We ran r2SCAN+rVV10 on Rb2NbCl6 (space group Fm-3m) and found that its number of 4p electrons per rubidium atom in filled states is 6.0, its band center ε_4p − E_VBM of occupied Rb states is -10.94 eV, its number of 4d electrons per niobium atom in filled states is 3.5, its number of 3p electrons per chlorine atom in filled states is 5.5 and its band center ε_3p − E_VBM of occupied Cl states is -3.88 eV.

We ran r2SCAN+rVV10 on RbNaThSe3 (space group P21/m) and found that its number of 4p electrons per rubidium atom in filled states is 6.0, its band center ε_4p − E_VBM of occupied Rb states is -10.15 eV, its number of 6d electrons per thorium atom in filled states is 2.3, its number of 5f electrons per thorium atom in filled states is 0.6, its band center ε_5f − E_VBM of occupied Th states is -0.92 eV and its number of 4p electrons per selenium atom in filled states is 4.8.

When skutterudite EuRu4Sb12 is calculated with r²SCAN, the number of 5d electrons per europium atom in filled states is 1.7, the number of 4f electrons per europium atom in filled states is 6.9, the occupied Eu 4f band centre relative to E_F is -0.48 eV, the number of 4d electrons per ruthenium atom in filled states is 7.6, the occupied Ru 4d band centre relative to E_F is -1.82 eV and the number of 5s electrons per antimony atom in filled states is 1.6.

We ran r²SCAN on Ni2Sn5 (space group C2/c) and found that its number of 3d electrons per nickel atom in filled states is 8.9, its occupied Ni 3d band centre relative to E_F is -2.06 eV, its number of 5s electrons per tin atom in filled states is 1.6, its occupied Sn 5s band centre relative to E_F is -7.07 eV, its number of 5p electrons per tin atom in filled states is 2.5 and its occupied Sn 5p band centre relative to E_F is -3.63 eV.